Computed values

PBEsol+DMFT predicts that Y2MnRh2 (Immm) has a largest lasting magnetic moment of any d shell in the paramagnetic regime of 3.789 Bohr magnetons and a largest instantaneous d-electron local moment of 3.904 Bohr magnetons.